Computed values

With the free ion's multiplets, we obtain for europous sulfate [I-42m, #121] an effective paramagnetic moment μ_eff of the isolated f-electron ion at room temperature of 7.9 μB.
Calculations on EuO2H2Cl [P21/m, #11] with the free ion's multiplets yield an effective paramagnetic moment μ_eff of the isolated f-electron ion at room temperature of 3.1 μB.